When the gas-phase reaction BH2OCH(CH2N(CH3)2)(CH3) → CH3N(CH3)CH2CHCH2 + BH2OH is calculated with transition-state theory on r²SCAN-D4//PBE0-D3(BJ) with Lindemann falloff (remark: the same calculation in ωB97M-V missed its lab check on main-group rates), the log10(k_uni/s⁻¹) at 300 °C, 100 Pa N2 buffer gas is -9.3.

We ran BEEF-vdW + harmonic transition-state theory on rescaled rev-vdW-DF2 geometries and vibrations on outward diffusion of H at the Al/Rh-terminated RhAl(110) surface (1.3 H atoms/nm², from its most stable site 2.15 to 4.3 Å deep to that up to 2.15 Å deep, no tunneling) (remark: not checked against measurements) and found that its rate constant at 200 °C expressed as log₁₀(k/s⁻¹) is 11.0, its rate constant at 300 °C expressed as log₁₀(k/s⁻¹) is 11.4 and its rate constant at 400 °C expressed as log₁₀(k/s⁻¹) is 11.6.

We ran r²SCAN+rVV10 + harmonic transition-state theory on rescaled rev-vdW-DF2 geometries and vibrations on O out-diffusion at the Cu(111) surface (O areal density 2.0 nm⁻², from the energetically preferred site 2.15–4.3 Å below the surface to that in the top 2.15 Å) and found that its rate constant at 200 °C expressed as log₁₀(k/s⁻¹) is 2.0, its rate constant at 300 °C expressed as log₁₀(k/s⁻¹) is 3.9 and its rate constant at 400 °C expressed as log₁₀(k/s⁻¹) is 5.2.

When H diffusion into the Pd(111) surface (1.7 H atoms per nm², from the lowest-energy site up to 2.15 Å below the surface to the lowest-energy site 2.15–4.3 Å below it, without tunneling) is calculated with rev-vdW-DF2 + harmonic transition-state theory, the rate constant at 200 °C expressed as log₁₀(k/s⁻¹) is 9.2, the rate constant at 300 °C expressed as log₁₀(k/s⁻¹) is 9.8 and the rate constant at 400 °C expressed as log₁₀(k/s⁻¹) is 10.3.